Simulation summary

According to derived from the study of a defect (r2SCAN, against HSE06's band edges), and from the study of self-trapping (r2SCAN, with the carrier's self-interaction removed), an interstitial H atom in CsNaTiO3 [Cmcm, no. 63] has a reaction energy for replacement of a hole by a proton of -0.99 eV.
At the derived from the study of a defect (r2SCAN, against HSE06's band edges), and from the study of self-trapping (r2SCAN, with the carrier's self-interaction removed) level, an interstitial H atom in PbBiVO5 [C2/m, no. 12] shows a reaction energy for replacement of a hole by a proton of -1.16 eV.
According to derived from the study of a defect (r2SCAN, against HSE06's band edges), and from the study of self-trapping (r2SCAN, with the carrier's self-interaction removed), Y2O2(O2) [C2/m, no. 12] has a reaction energy for replacement of a hole by a proton of -0.43 eV.